{"compound": "clean AlN(10-10)", "system": "reaction Zn (adatom) + Al (top layer) → Zn (top layer) + Al (adatom) (an adatom's exchange into the top layer), 1.23 nm² cell", "method": "RPBE//r²SCAN+rVV10", "remark": "not checked against measurements", "E_a [eV]": 2.25, "E_a,rev [eV]": 0.61}
{"compound": "free pair of neutral xenon and cesium atoms", "system": "lowest state found, E(AB) − E(A) − E(B)", "method": "scalar-relativistic LDA", "remark": "not checked against measurements", "pair interaction energy at an interatomic distance of 0.8 Å [eV]": 815.6, "pair interaction energy at an interatomic distance of 0.9 Å [eV]": 531.6, "pair interaction energy at an interatomic distance of 1 Å [eV]": 354.4, "pair interaction energy at an interatomic distance of 1.1 Å [eV]": 245.2, "pair interaction energy at an interatomic distance of 1.2 Å [eV]": 174.4, "pair interaction energy at an interatomic distance of 1.3 Å [eV]": 126.4}